Calculated properties

Within ωB97M-V//r2SCAN+rVV10, the reaction O-AlMe(OiPr)* + H → O-Al(OiPr)(CH2)* + H2 (hydrogen abstraction by a radical; following O-H* + AlMe2(OiPr) → O-AlMe(OiPr)* + CH4; the grafted Al is bonded to one O and one OH of the surface) on α-cristobalite SiO2(101) surface with a single-silanol density of 4.9 nm⁻² (1.63 nm² surface cell) (remark: not checked against measurements) is found to have a surface reaction barrier from the adsorbed reactant, E_act of 0.33 eV, a ΔE_TS with reactants at infinite separation as reference of 0.39 eV, a reverse barrier from the adsorbed products of 0.54 eV and an overall energy barrier including desorption (largest rise from any state to a later one) of 0.39 eV.
Within HSE06-D3(BJ)//r2SCAN+rVV10, the etch step (*Ge)(*Si)(*SiH)SiF + HF(g) + H2O(g) → (*Ge)(*Si)SiF2 + *SiH2 + H2O(g) (HF breaking the Si-Si dimer bond, with H2O as the proton's relay; Ge in place of one of the site's Si neighbours) on Si(100)(2×1)-H, one H atop each dimer atom (1.18 nm² surface cell) (remark: r2SCAN+rVV10 missed its lab check on barriers) is found to have a forward activation barrier starting from the adsorbed reactant of 1.07 eV, a saddle-point energy relative to the separated reactants of 0.34 eV and a reverse barrier from the adsorbed products of 1.92 eV.